Crystal & Symmetry & System & Functional & Mean-field Néel temperature by the force theorem [K] \\
\hline
pyrophanite (MnTiO3) & R-3 & transition: Néel & PBE force theorem, mean field & 232 \\